Computed values

clean Cu(111) compared with amorphous SiO2 with an OH density of 4.1 nm⁻², initial uptake of tetrakis(dimethylamido)hafnium after the inhibitor methanesulfonic acid (100 Pa; a full layer wherever it stays), partial pressure of the precursor: 10 Pa; transition-state theory on optB88-vdW//r²SCAN+rVV10 (no better than guessing on published processes) (remark: r2SCAN+rVV10 missed its lab check on sticking probabilities; first steps on ideal surfaces, not a film's selectivity; one patch of a glass that a learned potential made; the limits are for a further step that takes 1 s or no time; the slab has a lower form; this approach missed its lab check on selectivity; uptake on Cu(111) is rough; uptake on SiO2 is rough); minimum log10 ratio of the uptake rate on Cu(111) to that on SiO2 at 150 °C -2.2; minimum log10 ratio of the uptake rate on Cu(111) to that on SiO2 at 250 °C -3.5; upper end of the range of log10(rate on Cu(111) / rate on SiO2) for uptake at 150 °C 17.4; upper end of the range of log10(rate on Cu(111) / rate on SiO2) for uptake at 250 °C 15.8